[PBEsol] Fe5Ge3 (space group #140): magnetic moment = 1.15 μB/atom [measured: Fe5Ge3 (B8_2, P63/mmc): saturation moment per atom = 1 μB (0 K)]
[PBEsol] Co2WAl2 (space group #139): magnetic moment = 0.32 μB/atom
[TPSS] NiCrF5 (space group C2/c): magnetic moment = 0.71 μB/atom
[PBEsol] Cr2Fe3Ni4 (space group #12) (remark: doubtful): magnetic moment = 0.52 μB/atom
[PBEsol] LaSm3N4 (space group #221), -3.6% uniaxial strain along [110], other dimensions held: magnetic moment = 1.88 μB/atom
[PBEsol] Fe4Co2PdNi (space group #99): magnetic moment = 1.92 μB/atom
[PBEsol] GdPd2Al3 (space group #191): magnetic moment = 1.18 μB/atom
[TM] HfTiVTe6 (space group #156), +1.6% biaxial strain in the (0001) plane, other dimensions held: magnetic moment = 0.14 μB/atom